Calculated properties

## tantalum ditelluride (TaTe$_{2}$) (space group #62)
r2SCAN+D4 results
G: 23 GPa
Young's modulus (Y): 57 GPa

## Ti2NbN3 (space group P4/nmm)
r2SCAN results
average volume per atom: 9.9 Å^3/atom

## ordered K$_{0.5}$Li$_{0.5}$NbO$_{2}$ (space group #164)
r2SCAN results
formation enthalpy: -2.46 eV atom⁻¹

## HfGa$_{2}$Ba$_{4}$TeO$_{12}$ (space group #12)
r2SCAN results
formation enthalpy: -2.68 eV atom⁻¹

## ScHgIO$_{6}$ (space group #163)
r2SCAN+D4 results
average volume per atom: 13.1 Å^3/atom

## LuKO$_{2}$ (space group #166)
r2SCAN+U, at the ground state's structure results
estimated energy separation from the Ce³⁺ 5d state to the conduction band minimum: 0.62 eV

## Ti$_{9}$PtO$_{20}$ (space group #65)
r2SCAN results
compression modulus: 240 GPa

## AlAgSiTe$_{4}$ (space group #82)
a fit to the RPA's screening (on r2SCAN's bands) results
range-separation parameter μ: 1.16 Å⁻¹

## Sr$_{2}$LiAsSe (space group #194), neutral vacant Se site
r2SCAN+rVV10 results
total magnetic moment change ΔM upon vacancy formation: 0.00 μB

## In$_{2}$ScO$_{2}$ (space group #164)
r2SCAN results
ρ: 5.85 g/cm³
formation energy ΔE$_{cp}$ relative to the most competing phases: 61 meV per atom
crystal binding energy relative to isolated atoms: 5.08 eV atom⁻¹
density of states at the Fermi level: 0.13 per eV per atom

## Sr2FeO4 (space group I4/mmm)
r2SCAN results
formation enthalpy: -2.53 eV atom⁻¹

## AgBi4ReO10 (space group P-1)
HSE06 results
computed energy gap: 2.12 eV

## InMg$_{2}$LiO$_{4}$ (space group #119)
r2SCAN+rVV10 results
ρ: 4.94 g/cm³
crystal binding energy relative to isolated atoms: 4.88 eV atom⁻¹

## CoTi$_{2}$O$_{10}$P$_{2}$(100) surface (space group #14)
r2SCAN+U results
H adsorption energy at an anion site: -0.65 eV

## In$_{3}$Sc$_{5}$Mg$_{4}$S$_{16}$ (space group #1)
HSE06 results
computed minimum direct band gap: 1.86 eV
computed band-gap energy (incl. SOC): 1.83 eV

## Sn$_{2}$HfNa$_{6}$S$_{9}$(30-1) surface (space group #12)
r2SCAN+rVV10 results
specific surface energy: 0.46 J/m^2